DFT results

Q: What does r2SCAN+D3(BJ)-ATM give for a vanadium-on-Mo substitution in W3MoS8 (P-6m2) (1 in 4) (remark: doubtful: it includes the strain energy of another functional's geometry)?
A: The substitution energy E_sub is 0.0 eV.

Task: estimate the PET-OMat-S (machine-learned potential) result for an I-on-Te substitution (site 1 of 3) in Nb2W2Se5Te3 (P3m1) (1 in 9) (remark: doubtful: it includes the strain energy of another functional's geometry).
Answer: substitution energy E_sub 1.0 eV

Q: What does r2SCAN give for a Ge-on-Sb substitution (site 6 of 6) in In2Ga3AlSb6 (P3m1) (1 in 18)?
A: The substitution energy E_sub is 0.8 eV.

Q: What does RPBE give for a Pb-on-Ge substitution in GeSi3C3Sn (P3m1) (1 in 4) (remark: doubtful: it includes the strain energy of another functional's geometry)?
A: The substitution energy E_sub is 1.3 eV.

Task: estimate the PBE result for a Ga-on-Ge substitution in Mg2TiGeO6 (R3) (1 in 4) (remark: doubtful: it includes the strain energy of another functional's geometry).
Answer: substitution energy E_sub 1.7 eV

Q: What does PBEsol give for a Ti-on-vanadium substitution in Na3VO4 (I-42m) (1 in 4)?
A: The substitution energy E_sub is 1.6 eV.

Q: What does PBE give for Hf substituting for W (next to 10 Si) in W3MoGeSi7 (Amm2) (1 in 6)?
A: The substitution energy E_sub is 0.2 eV.

Q: What does PET-OMAD-S (machine-learned potential) give for an Au-on-Pd substitution (next to 5 Pd and 5 Ti) in Ti3Pd5 (P4/mmm) (1 in 20)?
A: The substitution energy E_sub is 0.1 eV.

Q: What does PBEsol give for In substituting for Mo in WMoO2S2 (P-6m2) (under -1% of biaxial strain in the (0001) plane (on the ordered crystal's own axes), 1 in 4) (remark: doubtful: it includes the strain energy of another functional's geometry)?
A: The substitution energy E_sub is 4.6 eV.

Task: estimate the AM05 result for an In-on-Zn substitution (site 5 of 7) in Zn7S4Se2Te (R3m) (1 in 21) (remark: doubtful: it includes the strain energy of another functional's geometry).
Answer: substitution energy E_sub 1.4 eV

Q: What does PBE+D3(BJ) give for a Ge-on-P substitution in PAsO4 (Pnma) (1 in 8)?
A: The substitution energy E_sub is 4.4 eV.

Q: What does r2SCAN+SOC give for a Bi-on-Si substitution in VSi2 (P3112) (1 in 18) (remark: doubtful: it includes the strain energy of another functional's geometry)?
A: The substitution energy E_sub is 4.0 eV.

Task: estimate the PBE result for a Si-on-Be substitution in antifluorite Be2B (1 in 32) (remark: doubtful).
Answer: substitution energy E_sub -0.9 eV

Task: estimate the MACE-MPA-0 (machine-learned potential) result for Zr substituting for Y in YAl2 (Fd-3m) (1 in 8).
Answer: substitution energy E_sub 0.2 eV

Q: What does PET-OMat-S (machine-learned potential) give for a Ni-on-Ge substitution in Ti4Si3Ge (Fmmm) (1 in 4)?
A: The substitution energy E_sub is -0.5 eV.

Q: What does PBEsol give for substitutional Sn in α-Tl (1 in 36)?
A: The substitution energy E_sub is 0.0 eV.